Calculated properties

Calculations on O diffusion along the Σ5 (001) twist grain boundary in bcc W with r2SCAN (remark: this method missed its lab check) yield a segregation energy from the energetically most favorable site in bulk tungsten (negative if exothermic) of -3.32 eV.